wet-chemical scission of the organosilicate low-k model compound SiF₃–CH₃ at its Si–C bond by F⁻ plus NH₄⁺ in aqueous medium (3 further explicit waters, etchant at 1 mol/L, its parts already together, associative path) was studied in ωB97M-V/SMD//B3LYP-D4 (remark: this method missed its lab check), where its Gibbs free energy of the product complex relative to the separated reactants at 25 °C equals -104.4 kJ mol⁻¹. The reaction SiMe3(NMe2) → SiMe3* + NMe2* (dissociative adsorption) on bare Si(100) with asymmetric dimers in a p(2×2) arrangement (1.18 nm² cell) was studied in rev-vdW-DF2//r²SCAN+rVV10 (remark: not checked against measurements), where its reactant adsorption energy (negative if bound) equals -1.54 eV and its energy of reaction, from isolated reactants to product equals -2.34 eV. Within HSE06-D3(BJ)//r²SCAN+rVV10, the reaction O-H* + HfCl4 → O-HfCl3* + HCl at a full inhibitor layer of bis(dimethylamino)dimethylsilane (bound by SiMe2(NMe2)2 + H* → SiC4H12N* + C2H7N; 2.1 per nm²) on amorphous SiO₂ with 4.1 OH per 100 Å² of surface (1.45 nm² cell) (remark: not checked against measurements; one patch of a glass that a learned potential made; the slab has a lower form; the top may be a constrained point on the way into the layer) is found to have a ΔE_TS (vs. separated reactants) of -0.57 eV and an E_TS(inhibited) − E_TS(uninhibited), each at its best site of 0.17 eV. Within DFT (r2SCAN), a Ga atom (bonded to 5 O; 3.75 Å from the defect) at an O vacancy (charge +2; the missing O was bonded to 1 In, 1 Ga and 1 Zn; nearest metals Zn at 2.0 Å, Ga at 2.5 Å, In at 2.5 Å, Zn at 3.2 Å and Ga at 3.6 Å) in amorphous mixed oxide of indium, gallium and zinc in the atomic proportions 4:2:3 (remark: such values missed their lab check; a learned potential made the glass) is found to have a nuclear quadrupole coupling constant C_Q of ⁷¹Ga of -17.2 MHz and a quadrupolar asymmetry of 0.57. Ti-doped layered hexagonal GaN with charge-compensating cation vacancies (Ti on 12.5%, vacancies on 4.17% of cation sites), layers held flat (stress-free, one quasi-random Ga40Ti6N48 cell) was studied in DFT (r2SCAN) (remark: not checked against measurements), where its relative energy (wurtzite phase = 0) equals 343.3 meV per formula unit. the reaction CH2C(O)CHC(C)O* → CH2C(O)CHCO* + C* on Ru(0001) was studied in harmonic transition-state theory on RPBE//rev-vdW-DF2, where its log10(k_1/s⁻¹), forward step, T = 200 °C equals 7.5, its log10(k_1/s⁻¹), forward step, T = 300 °C equals 8.6, its log10(k_1/s⁻¹), forward step, T = 400 °C equals 9.4 and its log10 of the reverse reaction rate per site in s⁻¹ at unit coverages and 300 °C equals 3.7. thermal ALD of MoSi2 on Si-terminated tetragonal MoSi2(112) from MoCl5, then SiH2I2 (doses: 10 Pa for 2 s then 100 Pa for 10 s, with 5 s purges) was studied in a mean-field microkinetic model on r²SCAN+rVV10//rev-vdW-DF2 (worse than guessing on published processes) (remark: this model missed its lab check; some by-products' volatility is assumed; saturation is unsure, as dense layers rebuild the surface; no growth of MoSi2, with solid MoCl2 favoured; that may be false, as this functional puts deposition too far uphill; not yet steady), where its net Mo loading per cycle at T = 200 °C equals -0.044 atoms/nm² and its net Si loading per cycle at T = 200 °C equals -0.10 atoms/nm². Within DFT (r2SCAN), Heusler InPd₂Sc (r2SCAN structure) (remark: the lattice has imaginary phonons at 295 K in one or more functionals) is found to have a mean Fermi velocity v_F of 7.09 ×10⁵ m/s. a threefold-coordinated As with a dangling bond, bonded to one As, one Ga and one In, near the interface of Al₂O₃ on the As-terminated In₀.₅Ga₀.₅As(001) surface (1.4 Å into the In0.5Ga0.5As from interface 2, the lower As-terminated (001) face of In0.5Ga0.5As against Al2O3, total charge 0, reaction: As• + NH3 → As-NH2 + H) was studied in HISS (remark: one path at one site in one model; the bonds that change differ from those named; the released atom ends up bonded, not free; not checked against measurements), where its forward activation energy equals 1.00 eV. Within rev-vdW-DF2, Cl substituting for one Si atom at a depth of 4.4 Å in Si-terminated tetragonal WSi₂(112) is found to have a signed vertical distance of Cl above the clean slab's top atoms of -4.19 Å, a distance of Cl from the ideal lattice position of 0.24 Å, a shortest Cl–W distance of 2.45 Å, a shortest Cl–Si distance of 2.63 Å, a net charge on chlorine (Bader partitioning) of -0.67 e and a maximum host-atom displacement of 0.35 Å. Within ωB97M-V/C-PCM//B3LYP-D4, aqueous-phase Si–N bond scission by HF + H₃O⁺ in the SiCN model cluster Si(NH₂)₃-NHSi(CH₃)₃ (3 further explicit waters, etchant at 1 mol/L, its parts already together, associative path) (remark: this method missed its lab check; the change with temperature is unreliable; probably overstates the barrier, as another protonated group would leave first; ωB97M-V's Si-N barriers are far below those from measured etch rates) is found to have a lg(k/s⁻¹) per bond from Eyring theory at 80 °C and c(preassociated etchant) = 1 mol/L of 4.8. Within harmonic transition-state theory on rev-vdW-DF2, surface decomposition of SiH₃I* to SiH₃* + I* on the Si termination of TiSi₂(111) in the C54 phase (remark: this method missed its lab check on barriers; a pose with a barely broken bond is lower; it probably has a faster way to split) is found to have a log10(k_1/s⁻¹), forward step, T = 200 °C of 9.7, a log10(k_1/s⁻¹), forward step, T = 300 °C of 10.1 and a log10(k_1/s⁻¹), forward step, T = 400 °C of 10.4. Within ωB97M-V//ωB97X-D3(BJ), dissociative ionization of gaseous MoF₅(OH) into MoF₄(OH) + F⁺ + 2 e⁻ by electron impact (remark: not checked against measurements) is found to have a thermodynamic threshold (T = 0 K) of 20.76 eV. Within r²SCAN+rVV10, a free-standing (010) slab of polar orthorhombic (Pca21) Hf₀.₅Zr₀.₅O₂ with 6 cation layers (polar axis c, Hf and Zr in alternate planes, with 1 × (O replaced by NH) on each face per 27 Å² cell) (remark: not checked against measurements; sensitive to the arrangement of H; the k-mesh can miss a band edge) is found to have a bulk-based electron affinity of the surface with the higher vacuum level of 2.32 eV and an E_vac − E_CBM(bulk) at the face with the lower vacuum level of 2.29 eV. The 24 In atoms in amorphous-phase InGaZnO₄ (defect-free, quenched sample 6) was studied in r²SCAN with semicore states (remark: such values missed their lab check, which had only other elements; a learned potential made the glass), where its ¹¹⁵In C_Q magnitude averaged over all sites equals 208 MHz, its mean absolute value of C_Q (e²qQ/h) for ¹¹⁵In in the 7 InO5 polyhedra equals 234 MHz and its mean absolute value of C_Q (e²qQ/h) for ¹¹⁵In in the 16 InO6 polyhedra equals 189 MHz. the gas-phase reaction MoO2Cl2 + C6H5OH → MoO2(OC6H5)Cl + HCl (second reactant: a molecular model of a phenolic hydroxyl; surface modeled: an oxidised carbon mask, or a resist) was studied in ωB97M-V//ωB97X-D3(BJ), where its transmission coefficient κ (Eckart tunneling, highest TS, 100 °C) equals 1.4, its transmission coefficient κ (Eckart tunneling, highest TS, 200 °C) equals 1.3, its transmission coefficient κ (Eckart tunneling, highest TS, 300 °C) equals 1.2 and its transmission coefficient κ (Eckart tunneling, highest TS, 400 °C) equals 1.1.